Crystal  Symmetry  Theory  Average energy of a set of vacancies [eV]
MnNi₆Ge  P4/mmm, no. 123  r2SCAN  1.55
LaFeGe₃  I4mm, no. 107  r2SCAN  1.55
Ti₃Co₄Ga  R3̄m, no. 166  r2SCAN  1.55
CaCu₂Si  P6₃/mmc, no. 194  r2SCAN  1.11
Nb₇Zn₆  R3̄m, no. 166  r2SCAN  1.63
TaGa3  I4/mmm  r2SCAN  0.04
La₃Si₄  Immm, no. 71  r2SCAN  1.16
Hf2Ni3Cu4  C2/m  r2SCAN  1.81
La₂Ni₁₅Cu₂  R3̄m, no. 166  r2SCAN  1.37
Sc₆Ni₁₆Si₇  Fm3̄m, no. 225  r2SCAN  1.73
ZrFeCo  Imma  r2SCAN  2.15
LaCoNi₄  Cmmm, no. 65  r2SCAN  1.32
Ni₄Ga₃Ge  R3, no. 146  PBEsol  0.90
tetragonal Mo₅Si₃  I4/mcm, no. 140  r2SCAN  1.36
FePt5  Cmmm  r2SCAN  0.97
Tc₄Al₃  I4/mmm, no. 139  r2SCAN  2.09